* TlF$_{3}$ in Pnma, #62: DFT-r2SCAN ⟨V$_{Bader}$⟩(Tl) 13.4 Å^3, ⟨V$_{Bader}$⟩(F) 12.2 Å^3
* TlAg(SeO$_{3}$)$_{2}$ in C2/c, #15: DFT-r2SCAN ⟨V$_{Bader}$⟩(Tl) 16.0 Å^3, ⟨V$_{Bader}$⟩(Ag) 20.3 Å^3, ⟨V$_{Bader}$⟩(Se) 15.1 Å^3, ⟨V$_{Bader}$⟩(O) 14.4 Å^3
* CoPdAs in P4/nmm, #129: DFT-r2SCAN ⟨V$_{Bader}$⟩(Co) 10.4 Å^3, ⟨V$_{Bader}$⟩(Pd) 16.2 Å^3, ⟨V$_{Bader}$⟩(As) 14.5 Å^3
* CsCl-type YPd: DFT-r2SCAN ⟨V$_{Bader}$⟩(Y) 15.5 Å^3, ⟨V$_{Bader}$⟩(Pd) 27.3 Å^3
* BaNiAl$_{6}$ in P4/mmm, #123: DFT-r2SCAN ⟨V$_{Bader}$⟩(Ba) 25.4 Å^3, ⟨V$_{Bader}$⟩(Ni) 27.1 Å^3, ⟨V$_{Bader}$⟩(Al) 17.7 Å^3
* BaAg$_{2}$AlF$_{8}$ in P$\bar{1}$, #2: DFT-r2SCAN ⟨V$_{Bader}$⟩(Ag) 16.1 Å^3, ⟨V$_{Bader}$⟩(Ba) 23.3 Å^3, ⟨V$_{Bader}$⟩(Al) 3.0 Å^3, ⟨V$_{Bader}$⟩(F) 12.8 Å^3
* Hf$_{2}$GaAl in Amm2, #38: DFT-r2SCAN ⟨V$_{Bader}$⟩(Hf) 17.1 Å^3, ⟨V$_{Bader}$⟩(Ga) 22.8 Å^3, ⟨V$_{Bader}$⟩(Al) 16.9 Å^3
* BiHgSbS$_{4}$ in C2/m, #12: r²SCAN+rVV10 ⟨V$_{Bader}$⟩(Bi) 23.3 Å^3, ⟨V$_{Bader}$⟩(Hg) 23.6 Å^3, ⟨V$_{Bader}$⟩(Sb) 21.7 Å^3, ⟨V$_{Bader}$⟩(S) 26.9 Å^3
* BaGaF$_{5}$ in C2/c, #15: DFT-r2SCAN ⟨V$_{Bader}$⟩(Ba) 25.1 Å^3, ⟨V$_{Bader}$⟩(Ga) 6.7 Å^3, ⟨V$_{Bader}$⟩(F) 16.2 Å^3
* Ca4PdAl3 in Pmm2: DFT-r2SCAN ⟨V$_{Bader}$⟩(Ca) 16.5 Å^3, ⟨V$_{Bader}$⟩(Pd) 41.3 Å^3, ⟨V$_{Bader}$⟩(Al) 36.3 Å^3
* Cu2AsSeS2 in Cmc21: DFT-r2SCAN ⟨V$_{Bader}$⟩(Cu) 13.9 Å^3, ⟨V$_{Bader}$⟩(As) 21.0 Å^3, ⟨V$_{Bader}$⟩(Se) 27.7 Å^3, ⟨V$_{Bader}$⟩(S) 22.9 Å^3
* HfS$_{2}$ in P2$_{1}$/m, #11: DFT-r2SCAN ⟨V$_{Bader}$⟩(Hf) 12.4 Å^3, ⟨V$_{Bader}$⟩(S) 23.9 Å^3